monoclinic Ba5Ca in C2/m, no. 12; r²SCAN; E_f: -0.01 eV/atom
LaMnC in P4/nmm; r2SCAN+rVV10; DOS at the Fermi level: 0.65 per eV per atom
orthorhombic Pd3Au3In2 in Pmmm, no. 47; r²SCAN; shortest Pd–In bond length: 2.82 angstrom; shortest Pd–Au bond length: 2.85 angstrom; distance between nearest gold atoms: 2.89 angstrom
monoclinic KNaPaTe3 in P21/m, no. 11; r2SCAN+rVV10; electron DOS mass m_de: 12 m₀; N_c at 300 K: 1e+21 cm^-3; CB1–CB2 separation within the CBM spin channel: 0.04 eV; m_dh*: 22 m₀; effective DOS N_v (T = 300 K): 2.6e+21 cm^-3; energy separation to the next valence band of the same spin: 0.02 eV
AgMnPdO4 in Imma; r2SCAN+U; stiffness matrix element C44: 48.2 GPa; stiffness matrix element C55: 20.0 GPa; stiffness matrix element C66: 14.3 GPa
orthorhombic WRuAl in Cmcm, no. 63; r²SCAN; stiffness matrix element C44: 106 GPa; stiffness matrix element C55: 147 GPa; stiffness matrix element C66: 147 GPa
Tl2VHCl6 in P21/c; r2SCAN+U+rVV10; average Bader volume of Tl: 29.6 Å³; average Bader volume of V: 9.4 Å³; average Bader volume of H: 2.4 Å³; average Bader volume of Cl: 29.7 Å³
orthorhombic Ra2AmMoO6 in Fmmm, no. 69; HSE; calculated bandgap energy: 1.15 eV
orthorhombic TaNb2Mo2 in Cmcm, no. 63; r²SCAN; imaginary part of the interband dielectric function at 0.5 eV: 81; imaginary part of the interband dielectric function at 0.75 eV: 40; imaginary part of the interband dielectric function at 1 eV: 24; imaginary part of the interband dielectric function at 1.25 eV: 22; imaginary part of the interband dielectric function at 1.5 eV: 26; imaginary part of the interband dielectric function at 2 eV: 23
monoclinic GeV2Br6 in C2/m, no. 12; HSE; calculated bandgap energy: 3.32 eV
tetragonal NpCoBeP2 in I-4m2, no. 119; r²SCAN; resistivity × MFP, worst axis: 17.7 ×10⁻¹⁶ Ω m²; spin polarization of the current: -41 %
orthorhombic Zr3Rh4P4 in Immm, no. 71; r²SCAN; average volume per atom: 15.1 A^3/atom